Simulation summary

At the RPBE on rescaled rev-vdW-DF2 geometries level, Mg_Al in γ-TiAl(110) (Al termination, depth 2.7 Å) (indices of the four-atom cell) (remark: the same calculation in rev-vdW-DF2 missed its lab check on pure metals) shows a substitution energy (Mg taken from solid Mg, Al returned to solid Al) of 1.27 eV and a segregation energy (from the like site 5.5 Å deep, negative if this site is favored) of -0.06 eV.
At the RPBE on r2SCAN geometries level, Mg on Ta's site in amorphous TaN (mean over sites) (remark: not checked against measurements; a learned potential made the glass) shows a substitution energy (against bulk Mg and bulk Ta) of 0.40 eV.
According to BEEF-vdW on rescaled rev-vdW-DF2 geometries, C in place of one N atom 0.8 Å below the N-terminated ε-TaN(10-11) surface (remark: the same calculation in rev-vdW-DF2 missed its lab check on pure metals) has a substitution energy (C taken from gaseous CH4 minus 2 H2, N returned to gaseous NH3 minus 3/2 H2) of 2.07 eV.
At the BEEF-vdW on rescaled rev-vdW-DF2 geometries level, substitutional In on the Rh site 0.8 Å below the Si-terminated (011) surface of MnP-type RhSi (axes b < a < c, In relaxes off the site) (remark: the same calculation in rev-vdW-DF2 missed its lab check on pure metals) shows a substitution energy (In taken from gaseous InH3 minus 3/2 H2, Rh returned to solid Rh) of -0.44 eV.
At the BEEF-vdW on rescaled rev-vdW-DF2 geometries level, Ta_Ti in TiSi2(111) (C54 phase, Si-terminated, site depth 1.8 Å) (axes a < b < c) (remark: the same calculation in rev-vdW-DF2 missed its lab check on pure metals; the clean surface is partly reconstructed) shows a substitution energy (Ta taken from solid Ta, Ti returned to solid Ti) of 0.40 eV and a segregation energy (from the like site 4.7 Å deep, negative if this site is favored) of 0.14 eV.
At the BEEF-vdW on rescaled rev-vdW-DF2 geometries level, P in place of one Al atom 2.2 Å below the Al/Ir-terminated IrAl(110) surface (remark: the same calculation in rev-vdW-DF2 missed its lab check on pure metals) shows a substitution energy (P taken from gaseous PH3 minus 3/2 H2, Al returned to solid Al) of 1.87 eV and a segregation energy (from the like site 4.4 Å deep, negative if this site is favored) of -0.76 eV.
At the RPBE on rescaled rev-vdW-DF2 geometries level, Mg in place of one W atom 3.1 Å below the Si-terminated tetragonal WSi2(112) surface (remark: the same calculation in rev-vdW-DF2 missed its lab check on pure metals) shows a substitution energy (Mg taken from solid Mg, W returned to solid W) of 2.03 eV and a segregation energy (from the like site 5.1 Å deep, negative if this site is favored) of -0.22 eV.
According to RPBE on rescaled rev-vdW-DF2 geometries, a single S-for-Cu substitution 1.0 Å under the terminating Al plane of θ-CuAl2(001) (S relaxes off the site) (remark: the same calculation in rev-vdW-DF2 missed its lab check on pure metals) has a substitution energy (S taken from gaseous H2S minus H2, Cu returned to solid Cu) of -0.63 eV.
At the r2SCAN+rVV10 on rescaled rev-vdW-DF2 geometries level, Zr in place of one Mo atom 1.1 Å below the Si-terminated tetragonal MoSi2(112) surface (remark: the same calculation in rev-vdW-DF2 missed its lab check on pure metals) shows a substitution energy (Zr taken from solid Zr, Mo returned to solid Mo) of 0.36 eV and a segregation energy (from the like site 5.0 Å deep, negative if this site is favored) of -1.05 eV.
At the r2SCAN+rVV10 on rescaled rev-vdW-DF2 geometries level, B in place of one Si atom 3.0 Å below the Si-terminated NiSi2(111) surface (remark: the same calculation in rev-vdW-DF2 missed its lab check on pure metals) shows a substitution energy (B taken from gaseous BH3 minus 3/2 H2, Si returned to solid Si) of 0.51 eV and a segregation energy (from the like site 4.6 Å deep, negative if this site is favored) of 0.05 eV.
According to RPBE on rescaled rev-vdW-DF2 geometries, Mo-substituted Mo3Si(110) (Si-terminated, one Si → Mo, site depth 3.2 Å) (remark: the same calculation in rev-vdW-DF2 missed its lab check on pure metals) has a substitution energy (Mo taken from solid Mo, Si returned to solid Si) of 2.07 eV.
At the PBEsol on r2SCAN geometries level, substitutional Ru on the Mo site in amorphous Mo2C (mean over sites) (remark: not checked against measurements; a learned potential made the glass) shows a substitution energy (against bulk Ru and bulk Mo) of 0.26 eV.
At the r2SCAN+rVV10 on rescaled rev-vdW-DF2 geometries level, the NiSi(111) slab with one Ti atom substituted at the Si site 4.9 Å below its Ni/Si-terminated surface (axes b < a < c) (remark: the same calculation in rev-vdW-DF2 missed its lab check on pure metals) shows a substitution energy (Ti taken from solid Ti, Si returned to solid Si) of 0.51 eV.
At the r2SCAN+rVV10 on rescaled rev-vdW-DF2 geometries level, As replacing one Si atom at a depth of 0.6 Å in Ni-terminated δ-Ni2Si(100) (axes b < a < c, As relaxes off the site) (remark: the same calculation in rev-vdW-DF2 missed its lab check on pure metals; the clean slab may be magnetic) shows a substitution energy (As taken from gaseous AsH3 minus 3/2 H2, Si returned to solid Si) of -0.99 eV.
At the rev-vdW-DF2 level, substitutional F at the Si site 3.4 Å below the Si/Ti-terminated TiSi(210) surface (axes b < c < a) (remark: this method missed its lab check on pure metals) shows a substitution energy (F taken from gaseous HF minus ½ H2, Si returned to solid Si) of 1.22 eV and a segregation energy (from the like site 5.0 Å deep, negative if this site is favored) of -0.19 eV.
At the r2SCAN+rVV10 on rescaled rev-vdW-DF2 geometries level, one Mo atom filling a single Si vacancy 5.4 Å beneath the Sc-terminated (010) facet of ScSi (axes c < a < b) (remark: the same calculation in rev-vdW-DF2 missed its lab check on pure metals) shows a substitution energy (Mo taken from solid Mo, Si returned to solid Si) of 3.47 eV.